DFT results

compound, symmetry, system, theory, remark, result
clean Si(001)-2×1, -, "reaction AsH3(g) → AsH2* + H* (dissociative adsorption; AsH2 goes to the Si atom and H to the Sb atom) at the two atoms of one dimer (bare Si and bare Sb), 2.36 nm² cell", HSE06-D3(BJ)//r²SCAN+rVV10, not checked against measurements; its electronic state is in doubt; the adsorbed state is at another site, "energy of adsorption before reaction, with negative values for bound states -1.16 eV"
the aqueous cleavage of the Si-N bond of Si(NH2)2(OH)-N(SiH3)2 (a cluster model of silicon nitride) by HF2⁻, -, "3 further explicit waters, etchant at 1 mol/L, associative path", PBE0-D3(BJ)/SMD//B3LYP-D4, "this method missed its lab check; probably overstates the barrier, as another protonated group would leave first; ωB97M-V's Si-N barriers are far below those from measured etch rates", Gibbs energy of activation at 25 °C taken as the largest increase from the reactants or any preceding minimum 60.0 kJ mol⁻¹; lg(k/s⁻¹) per bond from Eyring theory at 25 °C and c(etchant) = 1 mol/L 2.3
amorphous SiO2 with 4.1 OH per nm², -, "C atom (in C2H4O; bonded to H, O and C, and to O of the surface) of reacted MeCHO (inserted into a surface Si-O bond), coverage 0.69 per nm²", r²SCAN ΔSCF on r²SCAN+rVV10 geometries, "its lab check passed, but had no case like this; one small patch, and a learned potential made the glass; the surface is metastable, as it has a lower form; other products may be lower", "C 1s core-level binding energy (CLBE, from the surface's pre-adsorption vacuum level, aligned to one measured peak) 294.12 eV"
gaseous Ru(cod), -, "name: (1,5-cyclooctadiene)ruthenium", B2GP-PLYP-D3(BJ)//ωB97X-D3(BJ), not checked against measurements, vertical ionisation energy (VIE) 6.41 eV; adiabatic ionization energy 6.34 eV
gas-phase protolysis Rh(C2H4)2(acac) + HCOOH → Rh(C2H4)2(HCOO) + Hacac, -, "Hacac: acetylacetone (enol), acac: acetylacetonate", ωB97X-D3(BJ), -, "Δ‡S at 298 K and 1 bar (singlet PES, referenced to separated reactants) -167.1 J/(mol K); ZPE correction to the singlet barrier height measured from the isolated reactants -7.6 kJ mol⁻¹"
monoclinic (P21/c) ZrO2 with Sc on 6.25% of the cation sites and F on 3.12% of the anion sites, -, "stress-free, one quasi-random Zr30Sc2O62F2 cell", HSE06, not checked against measurements, orientationally averaged ε_∞ 4.43
cubic Cs2AgAuCl6, Fm-3m, r2SCAN structure, r²SCAN + Boltzmann transport with a constant mean free path, "not checked against measurements; without dispersion, so weakly bound layers or chains may lie too far apart", "transverse ordinary magnetoresistance Δρ/ρ_0 (three-axis mean, B × mean free path = 100 T·nm) 2.3 %; transverse ordinary magnetoresistance Δρ/ρ_0 (three-axis mean, B × mean free path = 1000 T·nm) 46 %; longitudinal orbital MR (three-axis average, field × mean free path = 100 T nm) 0.53 %; longitudinal orbital MR (three-axis average, field × mean free path = 1000 T nm) 8.1 %"
gaseous TiCl3(NH3)⁺, -, "singlet, cation of: amminetrichlorotitanium", ωB97X-D3(BJ), -, ZPE correction 1.197 eV; smallest harmonic wavenumber 104 cm^-1; highest normal-mode frequency (harmonic) 3534 cm^-1
β-Ga2O3 (-111) twin boundary, -, -, r²SCAN, -, shortest distance between two gallium atoms 2.95 Å; minimum Ga-O distance 1.79 Å; shortest distance between two oxygen atoms 2.49 Å
the gas-phase dissociative ionization e⁻ + SiMe(vinyl) → Si(vinyl)⁺ + CH3 + 2 e⁻, -, -, B2GP-PLYP-D3(BJ)//ωB97X-D3(BJ), not checked against measurements, 0 K thermochemical limit for the reaction 9.84 eV
α-diarsenic triselenide, -, "Sb_Se defect, on the 4e site with 2 As neighbours at a mean 2.45 Å", DD-RSH-CAM, a charge may not be stable; this method missed its lab check, (+3/+1) charge transition level above the VBM 0.14 eV; (+3/+1) charge transition level below the CBM 2.05 eV
gaseous NiI(NH2), -, name: amidoiodonickel, binary-encounter-Bethe (BEB) theory on Hartree-Fock orbitals with an ωB97M-V threshold, not checked against measurements; Hartree-Fock's electronic state may differ from DFT's, maximum of the total ionization cross section σ_ion(E) for electron collisions 10.9 Å²; electron impact energy at maximum σ_ion 64 eV
amorphous In-Zn mixed oxide with a molar In-to-Zn ratio of 5:1, -, "O atom (bonded to 3 In and 1 Zn; 3.67 Å from the defect) at interstitial H (charge +1; as a hydroxyl; nearest metals In at 2.4 Å, Zn at 2.5 Å, In at 2.6 Å, Zn at 2.9 Å and In at 3.2 Å)", LAK on r²SCAN geometries, such values missed their lab check; a learned potential made the glass, ¹⁷O NMR quadrupolar coupling parameter C_Q 2.51 MHz
"amorphous Si3N4 film surface with NH2 and NH site densities of 4.3 and 4.3 nm⁻², respectively", -, "bis(ethylbenzene)molybdenum adsorbed on a full inhibitor layer of acetic acid (bound by AcOH + NH2* → C2H3O2* + NH3; 4.3 per nm²), 1.16 nm² cell, gas at 10 Pa", transition-state theory on optB88-vdW//r²SCAN+rVV10, not checked against measurements; crowded by its periodic images; one patch of a glass that a learned potential made; the slab has a lower form; with estimated vibrations, "log10 θ_eq of the intact molecule at 250 °C, neglecting reactions -3.6"
the gas-phase dissociative ionization e⁻ + MoBr(CO)4 → MoBr(CO)3⁺ + CO + 2 e⁻, -, -, ωB97M-V//ωB97X-D3(BJ), not checked against measurements; far from the other functionals, 0 K thermochemical limit for the reaction 9.10 eV
gaseous GeH3Ph⁺, -, "doublet, cation of: phenylgermane", ωB97X-D3(BJ), -, q_Hirshfeld(Ge) 0.37 e; Hirshfeld partial charge of each terminal H ligand at the Ge center -0.02 e; Hirshfeld charge on the phenyl ligand 0.70 e; Ge Hirshfeld spin population 0.02; integrated spin density per monoatomic H ligand of the central Ge (Hirshfeld partitioning) 0.02; Hirshfeld spin population on the phenyl ligand 0.94